First-principles data

* amorphous InGaZnO4 of low density (4.75 g/cm³), O atom (bonded to 1 In, 1 Ga and 1 Zn; 1.59 Å from the defect) at interstitial H (charge -1; as a hydroxyl; nearest metals Ga at 2.4 Å, Zn at 2.7 Å, In at 2.7 Å, In at 2.9 Å and Ga at 2.9 Å): HSE06 on r2SCAN geometries (remark: such values missed their lab check; a learned potential made the glass; it may ionize in a larger cell; metals trap two of the electrons, and in HSE06 such forms are almost never as stable as charge +1) ¹⁷O quadrupole coupling C_Q (eQV_zz/h) 3.91 MHz
* amorphous In-Ga-Zn-O (In:Ga:Zn = 1:3:2), O atom (bonded to 2 Ga and 1 Zn at 1.84 to 1.97 Å) (the higher in coupling of 2 such), defect-free quenched configuration #3: r²SCAN (remark: such values missed their lab check; a learned potential made the glass) ¹⁷O quadrupole coupling C_Q (eQV_zz/h) 4.42 MHz, electric field gradient asymmetry parameter 0.85
* amorphous In-Ga-Zn oxide (In:Ga:Zn = 4:2:3), O atom (bonded to 1 In, 1 Ga and 2 Zn; 2.82 Å from the defect) at an O vacancy holding two H (charge +2; as one H on metal and a hydroxyl; the missing O was bonded to 2 In and 2 Ga; nearest metals Ga at 1.8 Å, Ga at 2.2 Å, In at 2.4 Å, In at 2.5 Å and Zn at 3.5 Å): LAK on r2SCAN geometries (remark: such values missed their lab check; a learned potential made the glass) ¹⁷O quadrupole coupling C_Q (eQV_zz/h) -1.96 MHz
* amorphous In-Ga-Zn-O (In:Ga:Zn = 5:1:3), O atom (bonded to 3 In at 2.11 to 2.16 Å), defect-free quenched configuration #1: HSE06 on r2SCAN geometries (remark: such values missed their lab check; a learned potential made the glass) ¹⁷O quadrupole coupling C_Q (eQV_zz/h) 2.45 MHz
* a-GaZnO (Ga:Zn = 5:1), O atom (bonded to 2 Ga and 1 Zn; 3.58 Å from the defect) at interstitial H (charge -1; as H on metal; nearest metals Ga at 1.6 Å, Ga at 2.5 Å, Ga at 2.8 Å, Ga at 3.0 Å and Ga at 3.3 Å): r²SCAN (remark: such values missed their lab check; a learned potential made the glass; usually not the lowest form at this charge) ¹⁷O quadrupole coupling C_Q (eQV_zz/h) 6.04 MHz, electric field gradient asymmetry parameter 0.55
* amorphous In-Ga-Zn oxide (In:Ga:Zn = 3:1:2), O atom (neighbours Zn at 2.02 Å (which has 4 O), In at 2.15 Å (5 O), In at 2.17 Å (6 O), Zn at 2.23 Å (5 O); 3.23 Å from the defect) at an O vacancy holding one H (charge +1; as H on metal; the missing O was bonded to 2 In and 2 Zn; nearest metals Zn at 1.8 Å, In at 2.1 Å, In at 2.5 Å, Zn at 2.6 Å and In at 3.1 Å): LAK on r2SCAN geometries (remark: such values missed their lab check; a learned potential made the glass) ¹⁷O quadrupole coupling C_Q (eQV_zz/h) 3.66 MHz, electric field gradient asymmetry parameter 0.30
* a-InGaO (In:Ga = 3:1), O atom (bonded to 2 In and 1 Ga at 1.88 to 2.24 Å), defect-free quenched configuration #3: LAK on r2SCAN geometries (remark: such values missed their lab check; a learned potential made the glass) ¹⁷O quadrupole coupling C_Q (eQV_zz/h) 3.02 MHz
* amorphous In-Ga-Zn-O (In:Ga:Zn = 1:1:2), O atom (bonded to 2 Ga and 2 Zn; to 2 Ga and 1 Zn without the defect; 3.51 Å from the defect) at an O vacancy (charge +2; the missing O was bonded to 1 In and 2 Ga; nearest metals In at 2.2 Å, Ga at 3.0 Å, Ga at 3.0 Å, Zn at 3.1 Å and Ga at 3.4 Å): HSE06 on r2SCAN geometries (remark: such values missed their lab check; a learned potential made the glass) ¹⁷O quadrupole coupling C_Q (eQV_zz/h) -4.74 MHz
* amorphous In-Ga-Zn-O (In:Ga:Zn = 2:1:1), O atom (bonded to 3 In and 1 Zn at 1.93 to 2.51 Å), defect-free quenched configuration #1: LAK on r2SCAN geometries (remark: such values missed their lab check; a learned potential made the glass) ¹⁷O quadrupole coupling C_Q (eQV_zz/h) -3.33 MHz
* amorphous In-Ga-Zn-O (In:Ga:Zn = 3:2:1), O atom (bonded to 4 In; 3.69 Å from the defect) at an O vacancy (charge 0; the missing O was bonded to 2 In and 2 Ga; nearest metals In at 2.1 Å, In at 2.1 Å, Ga at 2.1 Å, Ga at 2.4 Å and In at 3.5 Å): r²SCAN (remark: such values missed their lab check; a learned potential made the glass) ¹⁷O quadrupole coupling C_Q (eQV_zz/h) 2.68 MHz, electric field gradient asymmetry parameter 0.59
* amorphous In-Ga-Zn-O (In:Ga:Zn = 5:1:6), O atom (bonded to 3 In and 1 Ga; to 2 In, 1 Ga and 1 Zn without the defect; 2.73 Å from the defect) at interstitial H (charge -1; as H on metal; nearest metals Zn at 1.7 Å, Zn at 1.8 Å, In at 2.6 Å, In at 2.9 Å and Ga at 3.0 Å): r²SCAN (remark: such values missed their lab check; a learned potential made the glass; usually not the lowest form at this charge; the sign means little, as η is near 1) ¹⁷O quadrupole coupling C_Q (eQV_zz/h) 1.70 MHz, electric field gradient asymmetry parameter 0.94
* a-GaZnO (Ga:Zn = 1:5), O atom (bonded to 1 Ga and 3 Zn; 3.86 Å from the defect) at interstitial H (charge +1; as a hydroxyl; nearest metals Zn at 2.4 Å, Zn at 2.4 Å, Zn at 2.6 Å, Zn at 2.8 Å and Zn at 2.8 Å): HSE06 on r2SCAN geometries (remark: such values missed their lab check; a learned potential made the glass; includes a lasting rearrangement of the glass) ¹⁷O quadrupole coupling C_Q (eQV_zz/h) 2.84 MHz
* amorphous In-Ga-Zn oxide (In:Ga:Zn = 4:1:1), O atom (bonded to 2 In and 2 Ga; 2.97 Å from the defect) at an O vacancy (charge +2; the missing O was bonded to 3 In and 1 Ga; nearest metals Ga at 2.1 Å, In at 2.5 Å, In at 2.5 Å, In at 2.6 Å and Zn at 2.8 Å): HSE06 on r2SCAN geometries (remark: such values missed their lab check; a learned potential made the glass) ¹⁷O quadrupole coupling C_Q (eQV_zz/h) -3.46 MHz
* amorphous In-Ga-Zn-O (In:Ga:Zn = 1:2:1), O atom (bonded to 3 In; to 3 In and 1 Ga without the defect; 3.99 Å from the defect) at an O vacancy holding one H (charge +1; as H on metal; the missing O was bonded to 3 In and 1 Ga; nearest metals In at 1.9 Å, In at 2.5 Å, In at 2.6 Å, Ga at 2.7 Å and Zn at 3.0 Å): r²SCAN (remark: such values missed their lab check; a learned potential made the glass; includes a lasting rearrangement of the glass) ¹⁷O quadrupole coupling C_Q (eQV_zz/h) 4.24 MHz, electric field gradient asymmetry parameter 0.31
* Ga₂O₃ in the amorphous state, O atom (bonded to 3 Ga; 1.76 Å from the defect) at interstitial H (charge -1; as a hydroxyl; nearest metals Ga at 2.4 Å, Ga at 2.4 Å, Ga at 2.5 Å, Ga at 2.8 Å and Ga at 3.2 Å): r²SCAN (remark: such values missed their lab check; a learned potential made the glass; metals trap two of the electrons, and in HSE06 such forms are almost never as stable as charge +1; includes a lasting rearrangement of the glass) ¹⁷O quadrupole coupling C_Q (eQV_zz/h) -4.53 MHz, electric field gradient asymmetry parameter 0.84
* amorphous In-Ga-Zn-O (In:Ga:Zn = 2:1:2), O atom (bonded to 2 In, 1 Ga and 1 Zn; 3.85 Å from the defect) at an O vacancy (charge +2; the missing O was bonded to 2 In, 1 Ga and 1 Zn; nearest metals Ga at 2.1 Å, Zn at 2.4 Å, In at 2.4 Å, In at 2.6 Å and Ga at 3.2 Å): LAK on r2SCAN geometries (remark: such values missed their lab check; a learned potential made the glass) ¹⁷O quadrupole coupling C_Q (eQV_zz/h) -1.87 MHz